non-crystalline In–Ga–Zn oxide with [In]:[Ga]:[Zn] = 1:4:1, O atom (neighbours Ga at 1.82 Å (which has 4 O), Ga at 1.87 Å (5 O), Ga at 2.03 Å (5 O); 2.81 Å from the defect) at an O vacancy (charge 0; the missing O was bonded to 1 In and 2 Ga; nearest metals Ga at 1.8 Å, In at 1.8 Å, Ga at 2.6 Å, Ga at 3.3 Å and Ga at 3.3 Å), smeared by 1 eV, energy axis anchored to the peak position measured for ZnO / LAK with a full core hole on r²SCAN geometries (remark: not checked against measurements; a learned potential made the glass) / σ_peak (O K-edge absorption, 1st of 4 peaks): 1.05 Mb / σ_peak (O K-edge, 2nd of 4 peaks): 1.05 Mb / photoabsorption cross-section σ at the 3rd of 4 O K-edge peaks: 0.70 Mb / cross section at the 4th of 4 maxima in the O K-edge XANES: 0.34 Mb
GeO2 on (001) germanium, Ge dangling bond (backed by three Ge) (charge -1; 1.3 Å into the Ge from the interface; nearest its centre are Ge at 0.0 Å, Ge at 2.5 Å and Ge at 2.5 Å) in a stack / PBEsol on HSE06 geometries (remark: atoms' shifts narrowly missed their lab check; one small model of the interface) / mean defect-induced chemical shift of the germanium 2p binding energy (initial state, 2 atoms at 3.7 Å from the defect centre): -0.27 eV / defect-induced O 1s core-level binding-energy shift without final-state effects, for an individual atom 3.8 Å from the defect centre: -0.43 eV / defect-induced ΔEB(Ge 2p) (initial state, averaged over 2 atoms 3.9 Å from the defect center, lower of 2 distinct values there): -0.28 eV / initial-state contribution to the defect-induced Ge 2p binding-energy shift ΔEB, averaged over 2 atoms 3.9 Å from the defect center (algebraically higher of 2 distinct shifts at that distance): -0.17 eV / defect-induced Ge 2p core-level binding-energy shift without final-state effects, for an individual atom 4.0 Å from the defect centre: -0.19 eV / defect-induced O 1s core-level binding-energy shift without final-state effects, for an individual atom 4.1 Å from the defect centre: -0.22 eV
second transition state in the aqueous cleavage of the Si-Si bond of SiF-Si at a corner of a ten-atom cage cut from silicon and capped with H, as on a (111) face (a cluster model of silicon) by HF with H3O⁺, 3 further explicit waters, etchant at 1 mol/L, its parts already together, associative path; at this point: Si-Si breaks and H transfer / ωB97M-V/SMD//B3LYP-D4 / Wiberg bond order between the central Si and the leaving Si: 0.09 / q_IAO(central Si): 1.12 e / q_IAO(leaving Si): -0.29 e
reaction Ru(CO)4* → Ru(CO)3* + CO* on Ru/Si-terminated CsCl-type RuSi(110) precovered with 16.5 Ru per nm², A = 0.97 nm² / RPBE//rev-vdW-DF2 (remark: the program warned about an electronic state; the clean surface's value is doubtful; the top lies below the separated reactants or products) / transition-state energy relative to that on the clean surface, both referenced to the gas phase: -1.79 eV
clean β-Mo2N(001), ordered monolayer of the carboxylic acid C7H6O2 (R-COOH → RCOO* + ½ H2, R = phenyl), molecular coverage 3.69 nm⁻², 2 per periodic cell / r²SCAN+rVV10 on rev-vdW-DF2 geometries (remark: not checked against measurements; r2SCAN+rVV10's magnetism here may be an artefact) / work function Φ of the uncoated substrate: 3.80 eV
the first transition state in the aqueous cleavage of the Si-H bond of SiH2(SiH3)-H (a cluster model of silicon) by OH⁻ with N(CH3)4⁺, 3 further explicit waters, etchant at 1 mol/L, its parts already together, associative path; at this point: Si-O forms / ωB97M-V/SMD//B3LYP-D4 / Wiberg bond index of the Si–H bond to the leaving group: 0.94 / q_IAO(central Si): 0.44 e / q_IAO(leaving H): -0.16 e / forming-bond Si–O Wiberg index: 0.16
YAG (yttrium aluminum garnet), barium-for-yttrium substitution (Ba_Y) / DD-RSH-CAM (remark: a lower state may be missing; this method missed its lab check on levels) / emission FWHM at room temperature for electron capture in charge state 0: 0.76 eV
diffusion of the interstitial H along the (211) twin boundary in C11b MoSi2 / PBEsol (remark: not checked against measurements) / energy barrier to migration along [1-20]: 0.48 eV / energy barrier to migration along [21-5]: 0.48 eV / migration barrier along the easiest direction, referenced to bulk: 0.06 eV / migration barrier in the easiest direction minus the bulk's, plus the segregation energy: -0.67 eV
an extra Ta atom in organosilicate glass (SiCOH) with CH2 as a quarter of its bridges, Fermi level at mid-gap / DD-PBE0 on r²SCAN geometries (remark: not checked against measurements; the glass is a bond-switching model; no lower charge was tried) / ground-state charge state: 1 e
non-crystalline In-Zn oxide of metal composition In:Zn = 5:1, In atom (with a share of the trapped electrons; neighbours O at 2.05, 2.06 and 2.19 Å; nearest metal In at 2.82 Å; 2.88 Å from the defect) at an O vacancy holding one H (charge -1; as H on metal; the missing O was bonded to 3 In; nearest metals In at 1.7 Å, In at 2.0 Å, In at 2.3 Å, In at 2.9 Å and Zn at 3.4 Å) / r²SCAN ΔSCF (remark: not checked against measurements; a learned potential made the glass; the structure isn't a minimum in HSE06; it may ionize in a larger cell; metals trap two of the electrons, and in HSE06 such forms are almost never as stable as charge +1; without the cell's charged background, about 0.2 eV higher per unit of positive charge) / In 3d core-level binding energy shift relative to the In average in the defect-free film: -0.41 eV
antipolar orthorhombic (Pbca) ZrO2 co-doped with 6.25 cat.% Sc and 3.12 cat.% W, stress-free, Zr29Sc2WO64 SQS supercell, one configuration / r²SCAN+rVV10 / effective coordination number of O: 3.4 / mean bond length at O sites: 2.137 Å
clean Al(111), ordered monolayer of the alcohol C4H10O (R-OH → RO* + ½ H2, R = butyl), molecular coverage 3.63 nm⁻², 1 per periodic cell / BEEF-vdW on rev-vdW-DF2 geometries (remark: not checked against measurements; a thicker slab binds a little more weakly) / monolayer formation energy per molecule from the uncoated substrate and the vapor (negative values favorable): -1.22 eV
4H-carborundum, complex formed by a phosphorus-for-carbon substitution and a carbon interstitial (P_C–C_i), quasi-cubic (k) C site, total magnetic moment 1 μB for q = +2 and 0 μB for q = +1, metastable configuration for q = +1 / DD-r²SCAN (remark: the pair isn't bound at some charges; other motions may carry the capture; such barriers missed their lab check, and real ones can be far lower) / Marcus electron-capture barrier, q = +2: 1.15 eV
SH,H-co-terminated Ge(100)-(2×1), one SH and one H per dimer, with same-side placement of every SH in the row, etch step (*Ge)2(*GeH)Ge(SH) + H2O(g) + H2O(g) → (*Ge)2(*GeH)Ge(OH) + H2O(g) + H2S(g) (H2O replacing SH, with a second H2O as the proton's relay), site Ge starting with bonds to S at 2.26 Å and to Ge at 2.45, 2.46, 2.50 Å, 1.28 nm² cell / r²SCAN+rVV10 (remark: not checked against measurements) / total co-adsorption energy of the two molecules in the initial state, negative for binding: -1.07 eV / overall reaction energy, separated reactants to separated products: 0.46 eV / lowest reaction energy found among the sites, separated reactants to separated products: 0.40 eV / ΔE_rxn (separated reactants → adsorbed products, before desorption): 0.18 eV / total desorption energy of both gaseous products: 0.28 eV
non-crystalline In-Ga oxide of metal composition In:Ga = 1:5, O atom (bonded to 1 In and 2 Ga; 3.03 Å from the defect) at an O vacancy (charge 0; the missing O was bonded to 1 In and 2 Ga; nearest metals In at 1.4 Å, Ga at 1.5 Å, Ga at 2.5 Å, In at 3.4 Å and Ga at 3.6 Å) / LAK on r²SCAN geometries (remark: such values missed their lab check; a learned potential made the glass) / NQCC C_Q for ¹⁷O: 5.49 MHz
non-crystalline In–Ga–Zn oxide with [In]:[Ga]:[Zn] = 5:1:3, O atom (bonded to 3 In and 1 Ga; 3.95 Å from the defect) at interstitial H (charge +1; as a hydroxyl; nearest metals In at 2.5 Å, In at 2.6 Å, Zn at 2.6 Å, In at 2.7 Å and Zn at 2.7 Å) / r2SCAN (remark: not checked against measurements; a learned potential made the glass; without the cell's charged background, about 0.2 eV higher per unit of positive charge; with the core hole its sign may differ) / initial-state O 1s core-level shift (CLS) from the mean O binding energy in the defect-free film: 0.43 eV / initial-state O 1s core-level binding energy shift relative to the same atom in the defect-free structure: 0.08 eV
In2O3 (amorphous), In atom (bonded to 5 O at 2.07 to 2.22 Å), melt-quench model no. 5, without defects / HSE06 on r²SCAN geometries (remark: such values missed their lab check, which had only other elements; a learned potential made the glass) / quadrupole coupling constant C_Q of ¹¹⁵In: 127 MHz
Si vacancy near the interface of SiO2 on the (11-20) face of 4H-SiC, on the 4H-SiC side, 2.3 Å from interface 1, site with 4 C nearest neighbors / HSE06 (remark: one site in one model; the defect moves or rebonds away from this site; this method missed its lab check) / C-13 A_iso for the atom with the most unpaired spin in the -1 charge state: 119.4 MHz
a-SiO2 surface with an areal OH density of 4.1 × 10¹⁴ cm⁻², reaction O-H* + O-La(C5H5)2* → (O)2La(C5H5)* + CpH (later ligand exchange; following O-H* + LaCp3 → O-La(C5H5)2* + CpH; the grafted La is bonded to one O and two OH of the surface), simulation cell of area 1.45 nm² / r²SCAN+rVV10 (remark: one patch of a glass that a learned potential made) / final length of the La-O bond formed in the reaction: 2.22 Å
gaseous GeH(NH2)3, name: triaminogermane / G0W0@ωB97X-D3(BJ)//ωB97X-D3(BJ) (remark: not checked against measurements) / binding energy of the occupied level numbered 10 from the HOMO, degenerate sets counted once: 26.1 eV / binding energy of the occupied level numbered 11 from the HOMO, degenerate sets counted once: 26.9 eV
gas-phase ligand-exchange reaction MoBr4 + BCl3 → MoBr3Cl + BBrCl2 / CCSD(T)//ωB97X-D3(BJ) (remark: not checked against measurements) / H(products) − H(reactants) at 298 K: 19.7 kJ mol⁻¹
Sn/1T-PtS2 monolayer (single adatom) / transition-state theory on r²SCAN+rVV10 (remark: this method missed its lab check on barriers; may depend on the cell and k-mesh; only a scale, as the barrier is under 3 kT) / k_hop per path along the easiest direction (T = 250 °C): 2.8e+11 s⁻¹ / k_hop per path along the easiest direction (T = 400 °C): 4.8e+11 s⁻¹
Sb_2O≡Ga• centre near the interface of Al2O3 on Ga-terminated GaSb(001), 0.2 Å into the GaSb from interface 1, the upper cation-terminated (001) face of GaSb against Al2O3, total charge 0, reaction: Ga• + H2O → Ga-OH + H / r²SCAN+rVV10 (remark: one path at one site in one model; more than one step, with one saddle converged; the released atom ends up bonded, not free; the reactants have a lower arrangement; not checked against measurements) / forward reaction barrier: 0.42 eV
wurtzite GaN in P63mc, Sc on Ga's site next to Zn on Ga's site, charge 0, spin 1/2, about Cs symmetry, nucleus: Ga with 4 N at 1.93 to 1.96 Å, 1.95 Å from the atom with the most spin, mean of 2 alike / PBEsol on HSE06 geometries (remark: the isotropic part lacks core polarization) / A_iso(⁶⁹Ga): -45.0 MHz / ⁶⁹Ga anisotropic hyperfine parameter b (A∥ = a + 2b): 1.85 MHz
NbC in Fm-3m, Pt migration by the vacancy mechanism, on Nb's site, paired with a vacancy of Nb / r2SCAN (remark: not checked against measurements; activation energies built on it missed their lab check) / barrier to long-range 3D migration: 3.94 eV / highest saddle-point energy for solute jumps, relative to the most stable solute–vacancy pair: 3.94 eV
surface-hydroxylated (0001) α-Al2O3 (areal density of bridging OH = 15.3 nm⁻²), O atom (in a molecule with no bond to the surface; bonded to C and Ir; one of 6 alike) of intact adsorbed Ir(acac)3, adsorbed at a surface density of 0.73 × 10¹⁴ per cm² / HSE06 ΔSCF on r²SCAN+rVV10 geometries (remark: its lab check passed, but had no case like this) / O 1s binding energy (referenced to the vacuum level of the adsorbate-free surface, calibrated to one measured line): 536.49 eV / O 1s CLS relative to the substrate component: 2.33 eV
zinc-blende boron monoarsenide, complex formed by a carbon-for-arsenic substitution and a carbon-for-arsenic substitution (C_As–C_As), charge 0, Cs symmetry, local vibrational mode: the highest of 12 found about its light atoms, mainly a stretch of B-C / PBEsol at r²SCAN's lattice (remark: the structure may be metastable in r2SCAN; further local modes may be missing) / harmonic mode frequency ω (64-site supercell, Brillouin zone sampled at one point): 915 cm-1
bilayer of WSiGeN4 (N-Si-N-W-N-Ge-N from the bottom) on MoSi2N4 in AbBcBbA AcCbCcA stacking, sites labeled bottom to top, uppercase for anions and lowercase for cations, strained to the same lattice parameter / rev-vdW-DF2 (remark: not checked against measurements) / total energy minus that of the AbBcBbA BaAcAaB stacking: 79.04 meV per unit cell / d_int (distance between the layers' facing atomic planes): 3.478 Å / electrostatic potential offset between vacuum plateaus (top minus bottom): -547.7 mV
SiGe (F-43m) with Tl on 1.56% of the Si sites (3.7×10²⁰ cm⁻³), ordered alloy, periodic array of neutral dopants, at the undoped r2SCAN lattice, no spin-orbit coupling / TASK on r²SCAN geometries (remark: the same calculation in HSE06 missed its lab check) / computed band gap change of the undoped host at the same hole concentration in a jellium background: 0.009 eV / optical effective mass of the undoped host with the same number of holes in a jellium background: 0.273 mₑ / unscreened free-carrier plasma energy of the dopant-free host under p-type jellium doping to the same carrier concentration: 1.36 eV
loss of one H atom from adsorbed N2H4 to the Mo(321) surface, leaving NH2NH* and H*, at an iodine precoverage of 6.3 atoms per nm², A = 1.11 nm² / rev-vdW-DF2 (remark: this method missed its lab check on clean surfaces' barriers; the barrier may be too high, as the path starts above the reactants' lowest state; any barrier to entering the layer is left out) / transition-state energy relative to the gas-phase reactant: -0.78 eV
the reaction Si2Cl6* → SiCl2SiCl3* + Cl* on Co/Si-terminated CoSi(100) precovered with 3.4 PF3 per nm², 1.17 nm² cell / rev-vdW-DF2 (remark: this method missed its lab check on clean surfaces' barriers) / energy barrier for the surface reaction from the adsorbed initial state: 0.17 eV / transition-state energy relative to the gas-phase reactant: -0.88 eV / transition-state energy relative to that on the clean surface, both referenced to the gas phase: 0.70 eV
substitutional F on the O site in amorphous In-Ga-O (In:Ga = 1:1) / DD-PBE0 (remark: a learned potential made the glass; not checked against measurements; a lower hop is often missed; one hop doesn't show how mobile it is) / spread (standard deviation) across sites of the lowest one-hop diffusion barrier of F, charge +1: 0.72 eV